DFT results

V2CN (P4/mmm); DFT-LDA; lowest zone-center optical phonon frequency (negative if imaginary) 215.4 1/cm